Simulation summary

Calculations on a molybdenum dopant on a hafnium site (MoHf) in m-hafnia (charge -3, spin 1/2, about C1 symmetry, nucleus: Hf with 7 O at 1.99 to 2.41 Å and 1 Mo at 2.74 Å, 2.74 Å from the atom with the most spin) with PBEsol on HSE06 geometries (remark: hardly checked against measurements for such a metal; this charge is never the stable one; the isotropic part lacks core polarization) yield a ¹⁷⁷Hf Fermi contact hyperfine interaction of -13.6 MHz and an axial part (A∥ − A_iso)/2 of the ¹⁷⁷Hf hyperfine tensor of -0.45 MHz. Calculations on the acac* → CH3C(O)CHC(CH2)O* + H* reaction on nickel/silicon-terminated NiSi(111) (acac: acetylacetonate) with optB88-vdW//rev-vdW-DF2 (remark: the same calculation in rev-vdW-DF2 missed its lab check) yield an Ea from the adsorbed reactant of 0.78 eV. Calculations on the reaction FC6H4NH2 → C6H5FN* + H* (by C-H scission) on bare Mo(110) (1.12 nm² cell) with r2SCAN+rVV10 (remark: not checked against measurements) yield a reaction energy to the adsorbed products, relative to the separated reactants of -3.36 eV. With DD-r2SCAN, we obtain for a vacancy of Ge next to interstitial H in diamond-cubic Ge in Fd-3m (net spin 1 μB at charge -2 and 0 μB at charge -3) (remark: less sure for a partly filled level; such values missed their lab check) a FWHM at 0 K of the luminescence from hole capture by a centre of charge -3 of 0.06 eV. Calculations on the reaction Si-O + H2O → Si-OH + H-O of one molecule with one Si-O bond in densified amorphous SiO2 (at one 1.63 Å bond picked as typical, with the attacked Si bonded to 4 O, and the leaving O to 2 Si at an angle of 131° to the bond) with rev-vdW-DF2 on r2SCAN+rVV10 geometries (remark: the same calculation in r2SCAN+rVV10 missed its lab check on reaction energies; the glass is a bond-switching model; the attacked bond doesn't fully break) yield a ΔE_rxn (vs. free molecule + empty glass, negative = favourable) of 0.80 eV. Calculations on N adsorbed on free-standing single-layer h-BN with dielectric-dependent range-separated hybrid r2SCAN (remark: such values missed their lab check) yield a donor level (+/0) above Ev of 1.56 eV, a (+1/0) charge transition level relative to the vacuum level of -6.29 eV, an acceptor level (0/−) above Ev of 3.79 eV and a (0/-1) charge transition level relative to the vacuum level of -4.06 eV. Calculations on Be-Hf co-doped h-BN-like AlN (4.17% Be, 4.17% Hf of cation sites), constrained to be planar (fully relaxed, single Al44Be2Hf2N48 SQS) with PBEsol (remark: not checked against measurements) yield a unit-cell edge length a of 3.306 Å and a cell length c of 4.181 Å. With HSE06-D3(BJ)//r2SCAN+rVV10, we obtain for the reaction MoF6 → MoF5* + F* on a-TiO2 (4.1 OH/nm²) (in-plane cell area 1.46 nm²) (remark: r2SCAN+rVV10 missed its lab check on barriers; a lower path may exist; one patch of a glass that a learned potential made) a barrier height measured from the adsorbed state of 0.43 eV and a TS energy relative to separated reactants of -0.44 eV.